Calculated properties

F⁻-induced Ge–Si bond scission in the SiGe model cluster Ge(SiH3)(OH)F-SiH3 in water (3 further explicit waters, etchant at 1 mol/L, an alternative to the lowest path found, associative path) was studied in r2SCAN-D4/SMD//B3LYP-D4 (remark: this method missed its lab check; rough, as a constrained structure stands in for a saddle; ωB97M-V's barriers for Ge and SiGe are far above those from measured etch rates), where its Gibbs free energy of activation ΔG‡ at 25 °C for the greatest climb from the reactants or any previously reached minimum equals 125.9 kJ mol⁻¹.

A F-on-O substitution complexed with a F-on-O substitution (F(O)–F(O)) in HfZrO4 (space group Pc) (polar orthorhombic phase, Hf and Zr in alternate (001) planes, charge -1, spin 1/2, on the O site with 1 Hf and 2 Zr at a mean 2.11 Å and the O site with 1 Hf and 2 Zr at a mean 2.11 Å, about C1 symmetry, nucleus: Hf with 7 O at 2.04 to 2.23 Å, 3.5 Å from the atom with the most spin) was studied in r2SCAN on HSE06 geometries (remark: hardly checked against measurements for such a metal; this charge is never the stable one; the isotropic part lacks core polarization), where its isotropic hyperfine coupling constant of ¹⁷⁷Hf equals -13.4 MHz and its axial part (A∥ − A_iso)/2 of the ¹⁷⁷Hf hyperfine tensor equals 2.10 MHz.

An N atom (bonded to 2 C and Hf, and to Ru of the surface; one of 2 alike) of intact adsorbed Hf(NEtMe)4 on Ru(0001) slab with an ordered (2×2) overlayer of O adatoms in threefold hcp positions (¼ monolayer) (coverage 0.57 per nm²) was studied in r2SCAN ΔSCF on r2SCAN+rVV10 geometries (remark: not checked against measurements), where its core-level N 1s binding-energy shift (relative to N bonded to 2 C and Hf in gaseous Hf(NEtMe)4, after adding the adsorbate-free surface's work function) equals 0.38 eV, its initial-state part of the N 1s shift (relative to N bonded to 2 C and Hf in gaseous Hf(NEtMe)4, after adding the adsorbate-free surface's work function) equals 2.67 eV and its final-state (screening) part of the N 1s shift (relative to N bonded to 2 C and Hf in gaseous Hf(NEtMe)4, after adding the adsorbate-free surface's work function) equals -2.29 eV.

a free-standing (101) film of 6 cation layers cut from tetragonal (P42/nmc) ZrO2 (indexed on a 3.6 × 3.6 × 5.2 Å cell, with 2 H2O taken up on each face, doped with 2 Y for Zr and 1 O vacancy per 45 Å² cell, dopants in the outermost cation layer) was studied in r2SCAN+rVV10 (remark: not checked against measurements), where its energy of solution of cubic bixbyite Y2O3 with formation of monoclinic ZrO2 equals -0.667 eV per Y.

Within LAK on r2SCAN geometries, an O atom (bonded to 2 In and 1 Ga; 3.88 Å from the defect) at interstitial H (charge +1; as a hydroxyl; nearest metals Ga at 2.5 Å, In at 2.9 Å, In at 2.9 Å, Ga at 3.0 Å and Ga at 3.2 Å) in amorphous In-Ga oxide (In:Ga = 1:2) (remark: such values missed their lab check; a learned potential made the glass; the structure isn't a minimum in HSE06) is found to have a ¹⁷O quadrupole coupling C_Q (eQV_zz/h) of 5.09 MHz.

Within LC-ωPBE-D3(BJ)/SMD//B3LYP-D4, Ge–Se bond cleavage in GeH2(OH)-SeGeH3 (a cluster model of GeSe) by H3PO4 in aqueous solution (3 further explicit waters, etchant at 1 mol/L, direct path with no adduct) (remark: this method missed its lab check; no saddle was found, so a constrained structure stands in for it) is found to have an activation free energy with respect to the isolated reactants at 25 °C (Ge–O formation with Ge–Se scission) of 80.9 kJ mol⁻¹.

Within PBEsol ΔSCF on r2SCAN+rVV10 geometries, a surface N atom (bonded to 5 Ti, and to W of the adsorbate; level with the adsorbate-free surface's top heavy atom) beside intact adsorbed WCl5 on TiN(100) (clean surface) (coverage 0.86 per nm²) (remark: its lab check passed, but had no case like this) is found to have a N 1s core-level binding energy (CLBE, Fermi-level reference, aligned to one measured peak) of 397.92 eV and a N 1s binding energy shift relative to the substrate peak of 0.49 eV.

Within r2SCAN+rVV10//rev-vdW-DF2, splitting of chemisorbed SiH2 into adsorbed SiH and a hydrogen adatom on Si-terminated MoSi2(112) with the tetragonal structure (remark: the same calculation in rev-vdW-DF2 missed its lab check) is found to have an activation energy from the adsorbed reactant of 0.65 eV.

An ordered monolayer of the phosphonic acid C11H26NO3P (R-PO(OH)2 → RPO3H* + ½ H2, R = 11-aminoundecyl) on clean Al(111) (4.15 molecules per nm², 2 per cell) was studied in r2SCAN+rVV10 on rev-vdW-DF2 geometries (remark: this kind of calculation missed its lab check; such changes were mostly too negative; a thicker slab binds a little more weakly), where its ΔWF upon coating equals -2.25 eV.

Within HSE06-D3(BJ)//r2SCAN+rVV10, the reaction O-H* + Zr(NEtMe)4 → O-Zr(NEtMe)3* + HNEtMe (first ligand exchange) on hydroxylated hexagonal La2O3(0001), with 10.0 OH per nm² (1.20 nm² cell) (remark: r2SCAN+rVV10 missed its lab check on barriers; crowded by its periodic images) is found to have a ΔE‡ (from the adsorbed state) of 0.21 eV, an apparent activation energy (TS relative to the separated reactants) of -2.00 eV and an activation energy of the reverse reaction starting from the adsorbed products of 0.45 eV.

An O atom (neighbours Ga at 1.83 Å (which has 4 O), Zn at 1.86 Å (4 O), In at 2.17 Å (6 O); 2.95 Å from the defect) at an O vacancy (charge 0; the missing O was bonded to 2 In and 1 Zn; nearest metals In at 1.6 Å, In at 2.3 Å, Ga at 2.8 Å, Zn at 2.9 Å and Ga at 3.4 Å) in In-Ga-Zn oxide (amorphous, 3:2:1 metal atomic ratio) (1 eV broadening, energy scale calibrated to ZnO's measured peak) was studied in r2SCAN with a full core hole (remark: such values missed their lab check; a learned potential made the glass), where its O K-edge onset energy (σ = 0.25 Mb) equals 532.23 eV, its absorption-weighted mean photon energy ⟨E⟩ at the O K edge from 528 to 548 eV equals 538.52 eV, its O K-edge NEXAFS peak position (1st of 4) equals 534.5 eV, its absorption peak position E_peak at the O K edge (peak 2 of 4) equals 538.2 eV, its position of the 3rd of 4 oxygen K-edge X-ray absorption peaks equals 542.5 eV and its O K-edge XAS peak position (4th of 4 peaks) equals 546.1 eV.

gaseous Ti(C5Me5)(OMe)2 (name: dimethoxo(pentamethylcyclopentadienyl)titanium) was studied in G0W0@ωB97X-D3(BJ)//ωB97X-D3(BJ) (remark: not checked against measurements), where its binding energy of occupied level 7 counted down from the HOMO, degenerate levels counted once equals 11.7 eV, its binding energy of occupied level 8 counted down from the HOMO, degenerate levels counted once equals 11.7 eV, its binding energy of occupied level 9 counted down from the HOMO, degenerate levels counted once equals 12.6 eV, its binding energy of occupied level 10 counted down from the HOMO, degenerate levels counted once equals 13.3 eV, its binding energy of occupied level 11 counted down from the HOMO, degenerate levels counted once equals 13.9 eV and its binding energy of occupied level 12 counted down from the HOMO, degenerate levels counted once equals 14.4 eV.

The recoil ejection of MoF from the surface of monolayer MoS2 with an areal density of 2.9 nm⁻² of F substituted on the S sublattice (kick along the outward normal to the group MoF as a whole with ligands that it shared with its neighbours, which has 5 Mo-S and 1 F-Mo bonds to the surface and whose Mo lies 1.53 Å below the highest atom, 1.40 nm² cell at 0 K, one trajectory after a recoil of 14.24 eV) was studied in r2SCAN molecular dynamics, where its rise in potential energy 117.69 fs into the simulation equals 9.13 eV, its rise in potential energy 142.1 fs into the simulation equals 10.15 eV, its rise in potential energy 168.25 fs into the simulation equals 10.76 eV, its rise in potential energy 204.14 fs into the simulation equals 10.23 eV and its rise in potential energy 249.91 fs into the simulation equals 11.11 eV.

Within HISS, N on O's site next to Ta on Hf's site in monoclinic HfO2 (space group P21/c) (on the O site with 4 Hf neighbours at a mean 2.20 Å, net spin 0 μB at charge 0 and 1 μB at charge -1) (remark: this method missed its lab check) is found to have a transition level ε(-1/0) measured from the VBM of 5.60 eV and a transition level ε(-1/0) measured down from the CBM of 0.97 eV.

Within DD-RSH-CAM, K on Y's site in YAG (Y3Al5O12) (space group Ia-3d) (remark: this charge state isn't settled) is found to have a shortest K–O bond length, q = +2 of 2.34 angstrom and an off-center displacement of K (charge state +2) of 0.35 angstrom.

The reaction O(surface) + H2S(g) → S(surface) + H2O(g) on (111) surface of bixbyite Y2O3, initially bare, after O→S exchange of 0.5 per square nanometre (1.94 nm² cell) was studied in (RPA+rSE)@PBEsol//r2SCAN+rVV10 (remark: not checked against measurements; rSE may overbind here), where its avg. reaction energy, zero to current coverage equals -0.09 eV.

Pt growth on Pt(111) by thermal ALD, half-cycle A: PtF6, half-cycle B: N2H4 (doses: 10 Pa for 2 s then 100 Pa for 10 s, with 5 s purges) was studied in a mean-field microkinetic model on rev-vdW-DF2 (worse than guessing on published processes) (remark: this model missed its lab check; no growth of Pt; that may be false, as this functional puts deposition too far uphill), where its net Pt growth per cycle at 200 °C equals 0.00 atoms/nm² and its net Pt growth per cycle at 300 °C equals 0.00 atoms/nm².

The Ag interstitial (Ag(i)) in GaAl3P4 (space group P-43m) (an ordered alloy, in the growth that favours it most, with chemical potentials relative to the elements of 0 eV for Ag) was studied in r2SCAN with HSE06 band edges (remark: a lower state may be missing; not checked against measurements), where its charge-state +1 formation energy (EF at the VB maximum) equals 0.99 eV, its charge-state -1 formation energy (EF at the VB maximum) equals 4.97 eV and its energy of defect formation with the Fermi level at the gap centre equals 2.15 eV.

Within r²SCAN, a Si dangling bond (backed by two Si and one Ge, a model of the Pb1 centre) near the interface of SiO2 on Si0.75Ge0.25(001) with the in-plane lattice parameter of the Si0.75Ge0.25 fixed to that of Si (1.0 Å into the Si0.75Ge0.25 from interface 1, total charge 0, reaction: Si-H → bare Si + H on a nearby anion) (remark: one path at one site in one model; the same calculation in HSE06 missed its lab check) is found to have a barrier for the forward reaction of 2.80 eV, a reverse activation energy of 0.30 eV and an energy of reaction (final minus initial state) of 2.50 eV.

Br interstitial migration in Ni2Al3 (space group P-3m1) (at rest Br takes a site of Ni and pushes that atom out, in the slowest direction, along [001]) was studied in PBEsol + harmonic transition-state theory on rescaled r2SCAN geometries and vibrations (remark: not checked against measurements; the lowest interstitial has a host atom off its site, which may take a high barrier to reach; one saddle of the network is mostly a move of host atoms, with an assumed prefactor; most of the impurity would be trapped at vacancies, so a measured diffusivity would be lower; reaching this path from the most stable site may cost more), where its common logarithm of the diffusion constant in m² s⁻¹ at 100 °C equals -40.8, its common logarithm of the diffusion constant in m² s⁻¹ at 400 °C equals -25.2, its common logarithm of the diffusion constant in m² s⁻¹ at 800 °C equals -18.0, its diffusion activation energy Q (from the slope of the Arrhenius plot at 400 °C) equals 2.58 eV and its common logarithm of the diffusion frequency factor D₀ in m²/s at 400 °C equals -5.9.

An In atom (neighbours O at 2.11, 2.12, 2.13, 2.24, 2.26 and 2.34 Å; nearest metal Zn at 2.94 Å; 2.69 Å from the defect) at interstitial H (charge +1; as a hydroxyl; nearest metals Zn at 2.5 Å, Zn at 2.5 Å, In at 2.7 Å, In at 2.7 Å and In at 2.8 Å) in amorphous ternary oxide containing indium and zinc in a mole ratio of 5 to 1 was studied in r²SCAN (remark: not checked against measurements; a learned potential made the glass; without the cell's charged background, about 0.2 eV higher per unit of positive charge; with the core hole its sign may differ), where its In 1s binding energy shift in the initial-state approximation, relative to the In mean in the pristine film equals -0.18 eV and its initial-state In 1s core-level binding energy shift relative to the same atom in the defect-free structure equals -0.20 eV.

Within r2SCAN+rVV10 on rescaled r2SCAN geometries, the C interstitial (C(i)) in Ti2AlN (space group P63/mmc) (C takes a site of N and pushes that atom out, under 1 bar each of CH4 and H2, if no compound forms) (remark: not checked against measurements; the lowest interstitial has a host atom off its site, which may take a high barrier to reach; in the undisturbed crystal it would dissolve less, bind to vacancies more strongly and perhaps move faster; beyond the dilute limit, so only a formal value) is found to have a log₁₀ solubility of C (C/host atomic ratio) at 800 °C of -0.1.

Within LC-ωPBE, a Ga dangling bond (backed by two As and one O) near the interface of Al2O3 on cation-terminated In0.5Ga0.5As(001) (0.5 Å into the In0.5Ga0.5As from interface 1, the upper cation-terminated (001) face of In0.5Ga0.5As against Al2O3, total charge 0, reaction: among the atoms of Ga• + HCl, a step that breaks As-In, In-O, O-Al and Cl-H and forms In-O, In-Cl, Ga-H and Al-O) (remark: one path at one site in one model; the reactants have a lower arrangement; not checked against measurements) is found to have an energy of reaction (final minus initial state) of -0.99 eV.

A Ga atom (bonded to 4 O at 1.80 to 1.90 Å) (the lower in coupling of 2 such) in amorphous In-Ga oxide (In:Ga = 2:1) (defect-free, quenched sample 4) was studied in HSE06 on r2SCAN geometries (remark: such values missed their lab check; a learned potential made the glass), where its gallium-71 quadrupolar coupling C_Q equals -19.2 MHz.